Computed values

At the r²SCAN+U+rVV10 level, NiO₂ (P6₃/mmc, No. 194) shows a theoretical monolayer bandgap Eg of 2.19 eV and a theoretical minimum direct band gap of the monolayer of 2.30 eV. At the HSE06 level, NiS₂ (P2₁/c, No. 14) shows a theoretical monolayer bandgap Eg of 2.51 eV. At the HSE06 level, In₂UI₄Cl₂ (C2/m, No. 12) shows a theoretical monolayer bandgap Eg of 2.72 eV. According to HSE06, SrBiSe₂F (P4/nmm, No. 129) has a theoretical monolayer bandgap Eg of 1.06 eV.